Within r2SCAN+rVV10, a Cl atom (bonded to Mo) of intact adsorbed MoOCl4 on clean C54-TiSi2(001) slab (coverage 0.64 per nm²) (remark: the thin slab distorts; the surface is metastable, as it has a lower form; partly dissociated, with a bond stretched by over 18%; at best metastable, as a reacted form is lower) is found to have a r(Cl-Mo) of 2.36 angstrom and a height above the topmost non-hydrogen atom of the adsorbate-free surface of 4.3 angstrom.

Within r2SCAN+rVV10, a Cl atom (bonded to Mo, and to Hf of the surface; accepting an H bond from O) of intact adsorbed MoO2Cl2 on hydroxylated monoclinic HfO2 (001) facet with 7.6 μ-OH groups per nm² (coverage 0.95 per nm²) is found to have a r(Cl-Mo) of 2.61 angstrom, a Cl(adsorbate)-Hf(surface) bond distance of 2.93 angstrom, a H···acceptor distance of the hydrogen bond accepted from O of 2.25 angstrom and a height above the topmost non-hydrogen atom of the adsorbate-free surface of 1.5 angstrom.

Within r2SCAN+rVV10, a Cl atom (in Cl2MoO; bonded to Mo) of reacted MoOCl4 (split into Cl2MoO (on Rh) and 2 × Cl (on Rh)) on adsorbate-free Rh(111) (coverage 1.01 per nm²) (remark: other products may be lower) is found to have a r(Cl-Mo) of 2.27 angstrom and a height above the topmost non-hydrogen atom of the adsorbate-free surface of 3.8 angstrom.

Within r2SCAN+rVV10, a Cl atom (in Cl5Mo; bonded to Mo; accepting an H bond from O; one of 5 alike) of reacted MoCl5 (turned into Cl5HMoO (with OH from the slab, with no bond to the surface)) on hydroxyl-terminated α-Al2O3(0001) at a bridging OH coverage of 15.3 nm⁻² (coverage 0.73 per nm²) (remark: other products may be lower) is found to have a r(Cl-Mo) of 2.36 angstrom, a H···acceptor distance of the hydrogen bond accepted from O of 2.12 angstrom and a height above the topmost non-hydrogen atom of the adsorbate-free surface of 2.9 angstrom.